r²SCAN+rVV10 gives a free-standing (110) film of 8 cation layers cut from zinc blende (F-43m) AlN (indices based on a 4.4 × 4.4 × 4.4 Å unit cell, bare surfaces) (remark: not checked against measurements; the k-mesh can miss a band edge) an electron affinity E_vac − EC (bulk EC, avg. of both faces) of 2.58 eV.
r²SCAN molecular dynamics gives one impact of a neutral 25 eV He atom on clean W(100) surface (θ = 0° from the surface normal, impact parameter b = 1.27 Å (W, top layer) and 1.01 Å (W, depth 1.5 Å), T_slab = 0 K, depth = 0 at the topmost host atom, negative above) (remark: one trajectory, not a mean) a projectile depth after 12.4 fs of 0.55 Å, a projectile depth after 13.7 fs of 0.69 Å, a projectile depth after 19 fs of -0.17 Å, a projectile depth after 23.5 fs of -1.18 Å, a projectile depth after 27.6 fs of -2.19 Å and a projectile depth after 31.7 fs of -3.21 Å.
B2GP-PLYP-D3(BJ)//ωB97X-D3(BJ) gives the gas-phase dissociative electron attachment e⁻ + AlF2I → AlF2 + I⁻ (remark: not checked against measurements) a thermodynamic threshold energy at 0 K of 0.54 eV.
LDA gives ZrO2 (polar orthorhombic Pca2₁) doped with Ba on 6.25% of the cation sublattice and charge-balanced by vacancies on 3.12% of O sites ((111) thin film under 0% epitaxial strain, equal biaxial, one Zr30Ba2O62 SQS supercell, single-domain, Cartesian 1 along the longest lattice vector of the polar cell, 3 along +P with fluorite as the zero of polarization) (remark: not checked against measurements) a piezoelectric coefficient e33 of -1.99 C m⁻², a piezoelectric coefficient e31 of -1.13 C m⁻², a piezoelectric coefficient e32 of -2.18 C m⁻², a piezoelectric coefficient e15 of -0.20 C m⁻² and a piezoelectric coefficient e24 of 0.56 C m⁻².
r²SCAN + T-matrix and Boltzmann transport predicts that titanium incorporated on the gallium sublattice in beta-Ga2O3 (octahedral Ga site, +1 charge state, free-carrier scattering neglected, defect concentration 1×10²⁰ cm⁻³, directionally averaged) (remark: this method missed its lab check on dopants that give free carriers; the defect's scattering is probably a little low; the change in the bonds probably reaches beyond the atoms calculated; probably a little high, from the phonon mesh) has a reduction in lattice thermal conductivity at 300 K of 4.3 % and an additional thermal resistivity at 300 K of 2.4 m K/kW.
HSE06 on r²SCAN+rVV10 geometries gives wurtzite AlN with Sc on 8.33% of the cation sites ((0001) film at -1% biaxial strain, one quasi-random Al44Sc4N48 cell, lowest unconstrained path found for polarization reversal in 48 formula units) (remark: not checked against measurements) a polarization switching barrier of 82.6 meV per formula unit.
r2SCAN predicts that a Ga atom (bonded to 4 O; 3.00 Å from the defect) at interstitial H (charge -1; as a hydroxyl; nearest metals Zn at 2.4 Å, Ga at 2.5 Å, Zn at 2.5 Å, Zn at 2.5 Å and Ga at 3.0 Å) in amorphous Ga-Zn oxide (Ga:Zn = 1:2) (remark: such values missed their lab check; a learned potential made the glass; metals trap two of the electrons, and in HSE06 such forms are almost never as stable as charge +1; the sign means little, as η is near 1) has a quadrupole interaction constant C_Q of the ⁷¹Ga nucleus of 10.2 MHz and a quadrupolar asymmetry parameter ηQ of 0.93.
RPBE on rescaled r²SCAN geometries predicts that B at a vacancy trap on the Si sublattice of TiSi2 [Fddd] (remark: not checked against measurements) has a log₁₀(N_vac/N_host) for a trapped B fraction of 0.5 at T = 100 °C of -17.0, a log₁₀(N_vac/N_host) for a trapped B fraction of 0.5 at T = 400 °C of -9.8 and a log₁₀(N_vac/N_host) for a trapped B fraction of 0.5 at T = 800 °C of -6.4.
PBEsol + non-self-consistent spin-orbit coupling on rescaled r²SCAN geometries gives a free-standing (101) slab, 2.97 nm thick, of WSi2 [I4/mmm] (slab of 30 atomic planes cleaved to leave Si 0.99 Å above the underlying W plane on each face, conduction along [010] at 300 K) (remark: not checked against measurements) a Sharvin conductance per width GSh/W at a Fermi-level offset of -0.2 eV of 14.5 G₀/nm, a Sharvin conductance per width GSh/W at a Fermi-level offset of -0.1 eV of 12.3 G₀/nm, a Sharvin conductance per width GSh/W at a Fermi-level offset of +0.1 eV of 8.76 G₀/nm and a Sharvin conductance per width GSh/W at a Fermi-level offset of +0.2 eV of 7.60 G₀/nm.
r2SCAN predicts that wurtzite-type AlN with calcium substituted on 16.7% and zirconium on 16.7% of the cation sites ((0001) film, +3% biaxial strain, one Al32Ca8Zr8N48 SQS) (remark: the same calculation in r2SCAN+rVV10 missed its lab check) has an ion-clamped dielectric constant perpendicular to c of 5.14 and an electronic contribution-only relative permittivity ε∞,33, 3 ∥ c of 5.30.
LC-ωPBE-D3(BJ)/SMD//B3LYP-D4 with no outer waters gives the aqueous conversion of [Sc(C2H5NO2)(OH)(H2O)4]²⁺ (pentagonal bipyramidal, singlet, ligand bound by 2 carboxyl O, protonated at amine N) to [Sc(C2H4NO2)(H2O)5]²⁺ (capped trigonal prismatic, singlet, ligand bound by 1 amine N and 1 carboxyl O) (balanced by liquid water; ligand, in any protonation state: glycinate) (remark: not checked against measurements) a standard Gibbs energy change (ΔG°, 25 °C) of 4.1 kJ/mol.
HSE06 on r²SCAN geometries predicts that an O atom (bonded to 4 In; 3.05 Å from the defect) at an O vacancy (charge +2; the missing O was bonded to 3 In; nearest metals In at 2.3 Å, In at 2.3 Å, In at 2.5 Å, In at 3.1 Å and In at 3.2 Å) in amorphous indium gallium zinc oxide with an atomic ratio of In:Ga:Zn = 10:1:1 (remark: such values missed their lab check; a learned potential made the glass) has an oxygen-17 quadrupolar coupling C_Q of 3.49 MHz.